Calculated properties

According to r2SCAN+D3(BJ)-ATM, the (001) surface of Li2TiF6 (space group P42/mnm) (9.1 Å film) has an E_vac − E_VBM of 8.85 eV.
At the HSE06@PBE level, the (010) surface plane of indium gallium aluminum phosphide InGaAlP3 (space group Imm2) (4.0 Å thick) shows an E_vac − E_VBM of 5.97 eV.
According to WC, a nanosheet of diantimony tritelluride (space group R-3m) (3 ML) has an E_vac − E_VBM of 4.63 eV.
According to LAK, an I substitutional on S (next to 1 Pt and 2 Zr) in a sheet of PtZrS2Se2 (25% I-doped) (remark: doubtful) has an E_vac − E_VBM of 5.52 eV.
According to PBE0@PBE, a nanosheet of In12TeSe10S has an E_vac − E_VBM of 6.71 eV.
At the HSEsol level, a nanosheet of BiSb3Se2Te4 shows an E_vac − E_VBM of 5.32 eV.
At the r²SCAN level, a sheet of Pd3P2S8 (space group P-3m1) (1 layer) shows an E_vac − E_VBM of 6.69 eV.
According to PBE+D3, the (11-20) surface of CaGaGeH (space group P3m1) (10.4 Å film) has an E_vac − E_VBM of 4.16 eV.
At the r2SCAN+D3(BJ) level, a nanosheet of CdGeI6 (space group P312) (4 ML) shows an E_vac − E_VBM of 6.24 eV.
At the HSE06@PBE level, the (001) surface plane of scheelite-type barium tungsten oxide (space group I4_1/a) (6.5 Å thick) shows an E_vac − E_VBM of 8.08 eV.
According to PBEsol, the (100) surface plane of YAP (yttrium monoaluminate) (10.7 Å thick) has an E_vac − E_VBM of 6.34 eV.
According to PBE, the (11-20) surface of La2FeAlO6 (space group R-3) (8.3 Å film) (remark: not the ground state) has an E_vac − E_VBM of 4.78 eV.
According to HSE06@PBE, the (11-20) surface plane of rubidium lutetium selenide RbLuSe2 (space group R-3m) (8.3 Å thick) has an E_vac − E_VBM of 5.05 eV.
At the PBEsol level, a sheet of PtSSe (space group P3m1) (3 layers) (remark: doubtful) shows an E_vac − E_VBM of 4.52 eV.
At the HSEsol level, the (11-20) surface plane of cadmium zinc telluride CdZnTe2 (space group P3m1) (4.5 Å thick) shows an E_vac − E_VBM of 6.21 eV.
At the PBEsol level, the (11-20) surface plane of cadmium zinc sulfide CdZnS2 (space group R3m) (5.9 Å thick) shows an E_vac − E_VBM of 5.93 eV.